Simulation summary

At the r2SCAN+rVV10 level, the clean Al(110) surface after uptake of 13.3 O atoms/nm² (A = 0.90 nm² per surface cell) (remark: a rebuilt layer, which a real surface needn't reach; from a provisional projection) shows an average ICOHP of the intact Al–Al back bonds before surface modification, for a lifted surface Al that binds 4 added O of -2.41 eV and an avg. ICOHP, intact back bonds to Al (modified surface, lifted surface Al bonded to 4 added O) of -0.70 eV. At the r2SCAN+rVV10 level, bare AlN(10-10) following chlorine adsorption, 2.2 × 10¹⁴ cm⁻² Cl added (A = 0.93 nm² per surface cell) (remark: from a provisional projection) shows an initial-state average ICOHP of the back bonds to Al left unbroken, for surface N that gains 1 added Cl neighbours of -6.81 eV and a ⟨ICOHP⟩ of intact N–Al backbonds, after modification, surface N with 1 added Cl of -5.14 eV. At the r2SCAN+rVV10 level, initially clean amorphous Al2O3 after adsorption of 2.7 HCl/nm² (A = 1.11 nm² per surface cell) (remark: a rebuilt layer, which a real surface needn't reach; from a provisional projection; one patch of a glass that a learned potential made) shows an initial-state average ICOHP of the back bonds to Al left unbroken, for surface O that gains 1 added H neighbours of -7.50 eV and a ⟨ICOHP⟩ of intact O–Al backbonds, after modification, surface O with 1 added H of -5.46 eV.